RPBE gives In2SbTe3(0 0 1) surface [Immm] a γ_surf of 0.1 J m⁻².